Formula; Symmetry; System; Method; Result
Li2 Pd1 Si1; F-43m, #216; -; DFT-r2SCAN; "lowest principal plasma energy 7.63 eV; solar absorptance of a flat surface 17 %; localized surface plasmon resonance quality factor −ε1/ε2 at 633 nm 5.70; optical reflectance for 633 nm light 91 %; daylight transmittance at a film thickness of 10 nm 68 %"
Ag1 I1 Li4; R-3m, #166; -; r2SCAN+rVV10; "lowest principal plasma energy 0.70 eV; solar absorptance of a flat surface 37 %; localized surface plasmon resonance quality factor −ε1/ε2 at 1550 nm 1.43; optical reflectance for 1550 nm light 75 %; polarised reflectance contrast ΔR at 1550 nm 45 points"
Bi4 Na3 Sb1; P4/mmm, #123; -; r2SCAN+rVV10; "lowest principal plasma energy 3.08 eV; solar absorptance of a flat surface 16 %; localized surface plasmon resonance quality factor −ε1/ε2 at 633 nm 1.61; optical reflectance for 633 nm light 87 %; daylight transmittance at a film thickness of 10 nm 39 %; polarised reflectance contrast ΔR at 633 nm 29 points"
Li1 Sb2; Fm-3m, #225; -; DFT-r2SCAN; "lowest principal plasma energy 10.00 eV; solar absorptance of a flat surface 4 %; localized surface plasmon resonance quality factor −ε1/ε2 at 300 nm 5.78; optical reflectance for 300 nm light 86 %; daylight transmittance at a film thickness of 10 nm 33 %; polarised reflectance contrast ΔR at 300 nm 0 points"
Ba1 Cu1 Si1; P6₃/mmc, #194; -; DFT-r2SCAN; "lowest principal plasma energy 2.02 eV; solar absorptance of a flat surface 44 %; localized surface plasmon resonance quality factor −ε1/ε2 at 555 nm 0.42; optical reflectance for 555 nm light 59 %; daylight transmittance at a film thickness of 10 nm 53 %; polarised reflectance contrast ΔR at 555 nm 28 points"
NaCl-type YSe; -; -; DFT-r2SCAN; "lowest principal plasma energy 6.46 eV; solar absorptance of a flat surface 28 %; localized surface plasmon resonance quality factor −ε1/ε2 at 633 nm 2.80; optical reflectance for 633 nm light 78 %; daylight transmittance at a film thickness of 10 nm 79 %; polarised reflectance contrast ΔR at 633 nm 0 points"
BaCu2Al2; I4/mmm; wavelength: 555, thickness: 10; DFT-PBEsol; "lowest principal plasma energy 4.07 eV; ratio of the second-largest to the largest principal plasma energy 1; optical reflectance for 555 nm light 61 %; localized surface plasmon resonance quality factor −ε1/ε2 at 555 nm 0.49; lightness index L* 83; a* (redness/greenness) 0.00"
Al4 Au3 Ge1 Li1; Imm2, #44; wavelength: 633, thickness: 10; DFT-PBEsol; "lowest principal plasma energy 5.57 eV; ratio of the second-largest to the largest principal plasma energy 0.95; optical reflectance for 633 nm light 67 %; localized surface plasmon resonance quality factor −ε1/ε2 at 633 nm 0.92; lightness index L* 81; a* (redness/greenness) 6"
Al1 Ga1 Pt1; F-43m, #216; wavelength: 532, thickness: 10; DFT-PBE; "lowest principal plasma energy 8.00 eV; optical reflectance for 532 nm light 69 %; localized surface plasmon resonance quality factor −ε1/ε2 at 532 nm 1.64; lightness index L* 88; a* (redness/greenness) -2; b* (yellowness/blueness) 45"
B1 C1 Li2; R-3m, #166; -; r2SCAN+rVV10; "lowest principal plasma energy 0.84 eV; solar absorptance of a flat surface 44 %; localized surface plasmon resonance quality factor −ε1/ε2 at 633 nm 1.56; optical reflectance for 633 nm light 77 %"
C3 Pb1 Sc6 Tl2 Y3; P4/mmm, #123; wavelength: 633, thickness: 10; DFT-r2SCAN; "lowest principal plasma energy 1.49 eV; ratio of the second-largest to the largest principal plasma energy 1; optical reflectance for 633 nm light 48 %; localized surface plasmon resonance quality factor −ε1/ε2 at 633 nm 0.00; lightness index L* 75; a* (redness/greenness) 1"
Ca2Cd5Si; P4/mmm; wavelength: 532, thickness: 10; DFT-PBEsol; "lowest principal plasma energy 5.67 eV; optical reflectance for 532 nm light 77 %; localized surface plasmon resonance quality factor −ε1/ε2 at 532 nm 1.55; lightness index L* 91; a* (redness/greenness) 1; b* (yellowness/blueness) 1"
Fe1 Ni1 P2; P2₁/m, #11; wavelength: 633, thickness: 10; DFT-PBEsol; "lowest principal plasma energy 2.77 eV; ratio of the second-largest to the largest principal plasma energy 0.84; optical reflectance for 633 nm light 47 %; localized surface plasmon resonance quality factor −ε1/ε2 at 633 nm 0.00; lightness index L* 73; a* (redness/greenness) 0.00"
ordered AuGa₀.₅Al₁.₅; Pn-3m, #224; wavelength: 633, thickness: 10; DFT-PBEsol; "lowest principal plasma energy 7.44 eV; ratio of the second-largest to the largest principal plasma energy 1; optical reflectance for 633 nm light 34 %; localized surface plasmon resonance quality factor −ε1/ε2 at 633 nm 0.00; lightness index L* 74; a* (redness/greenness) -5"
ordered Ta₀.₅Nb₀.₅NI; Pmm2, #25; -; r2SCAN+rVV10; "lowest principal plasma energy 0.35 eV; solar absorptance of a flat surface 59 %; localized surface plasmon resonance quality factor −ε1/ε2 at 633 nm 0.00; optical reflectance for 633 nm light 45 %"
Li4Pd3Bi3; I-4m2; -; DFT-r2SCAN; "lowest principal plasma energy 5.43 eV; solar absorptance of a flat surface 27 %; localized surface plasmon resonance quality factor −ε1/ε2 at 633 nm 3.56; optical reflectance for 633 nm light 85 %; daylight transmittance at a film thickness of 10 nm 74 %"
Ba1 N2; C2/c, #15; -; r2SCAN+D3; "lowest principal plasma energy 2.85 eV; solar absorptance of a flat surface 32 %"
Hg1 P1 Pd5; P4/mmm, #123; wavelength: 633, thickness: 10; DFT-r2SCAN; "lowest principal plasma energy 4.73 eV; optical reflectance for 633 nm light 59 %; localized surface plasmon resonance quality factor −ε1/ε2 at 633 nm 0.20; lightness index L* 81; a* (redness/greenness) -1; b* (yellowness/blueness) 3"
As1 Ba1 Mg1 Sb1; I4/mmm, #139; -; r2SCAN+rVV10; "lowest principal plasma energy 0.11 eV; solar absorptance of a flat surface 55 %; localized surface plasmon resonance quality factor −ε1/ε2 at 555 nm 0.00; optical reflectance for 555 nm light 21 %; daylight transmittance at a film thickness of 10 nm 70 %; polarised reflectance contrast ΔR at 555 nm 14 points"
Cu2 I2 K1 Sr2; P-6m2, #187; wavelength: 633, thickness: 10; DFT-r2SCAN; "lowest principal plasma energy 0.38 eV; optical reflectance for 633 nm light 44 %; localized surface plasmon resonance quality factor −ε1/ε2 at 633 nm 0.00; lightness index L* 60; a* (redness/greenness) 14; b* (yellowness/blueness) 18"
P3 S1 Zr2; P4mm, #99; wavelength: 633, thickness: 10; r2SCAN+rVV10; "lowest principal plasma energy 1.11 eV; ratio of the second-largest to the largest principal plasma energy 1; optical reflectance for 633 nm light 52 %; localized surface plasmon resonance quality factor −ε1/ε2 at 633 nm 0.00; lightness index L* 78; a* (redness/greenness) -2"
Ba2 Hg1 Te1; Fm-3m, #225; wavelength: 800, thickness: 10; DFT-PBEsol; "lowest principal plasma energy 3.74 eV; transparency bandwidth above the lowest plasmon energy 0.00 eV; optical reflectance for 800 nm light 60 %; localized surface plasmon resonance quality factor −ε1/ε2 at 800 nm 0.90; lightness index L* 46; a* (redness/greenness) 14"
Ca2Al3Si; R-3m; wavelength: 633, thickness: 10; DFT-PBEsol; "lowest principal plasma energy 4.74 eV; ratio of the second-largest to the largest principal plasma energy 1; optical reflectance for 633 nm light 60 %; localized surface plasmon resonance quality factor −ε1/ε2 at 633 nm 0.17; lightness index L* 82; a* (redness/greenness) -1"
Na4 Se1 Tl1; Cmcm, #63; wavelength: 633, thickness: 10; DFT-PBE; "lowest principal plasma energy 1.03 eV; transparency bandwidth above the lowest plasmon energy 0.00 eV; optical reflectance for 633 nm light 48 %; localized surface plasmon resonance quality factor −ε1/ε2 at 633 nm 0.23; lightness index L* 77; a* (redness/greenness) -6"